Calculated properties

## RhAs2 in P21/c
r2SCAN results
ΔE for As(s) release: 0.61 eV per As atom
relative mass loss Δm/m_0 for the first As removal step: 44.5 %